| Crystal | System | Functional | Al-O bond length (min) [Å] | Longest Al–O bond [Å] | Length of the Al-S bond to the adsorbed species [Å] |
|---|---|---|---|---|---|
| bare α-Al2O3(0001) | surface Al atom (bonded to 3 O, and to S of the adsorbate; 0.3 Å above the adsorbate-free surface's top heavy atom) beside intact adsorbed MeSH, coverage 0.73 per nm² | r2SCAN+rVV10 | 1.71 | 1.72 | 2.40 |